Calculated properties

gas-phase reaction Fe(acac)3 → Fe(acac)2 + acac, acac: acetylacetonato
functional: PBE0-D3(BJ)
remark: a ground state's spin is unsure
minimum Fe-O distance to the leaving ligand in the reactant: 2.011 angstrom
longest Fe-O contact to the leaving ligand before dissociation, in the reactant: 2.019 angstrom
Σ(Wiberg-Mayer bond orders) to the leaving ligand: 0.61
atoms-in-molecules (AIM) charge on the leaving ligand in the reactant: -0.67 e
electronic dissociation energy to unrelaxed fragments: 347 kJ mol⁻¹